Calculated properties

## Rb2PbMgF6 (Fm-3m)
HSE06 results
computed electronic band gap: 6.57 eV

## Ra2LaTaO6 (P-3m1)
r2SCANh results
computed electronic band gap: 4.52 eV

## Ba2NiH5 (Pmn2_1)
r²SCAN results
computed electronic band gap: 0.77 eV

## Na6Si2O7 (P1)
HSE06 results
computed electronic band gap: 4.75 eV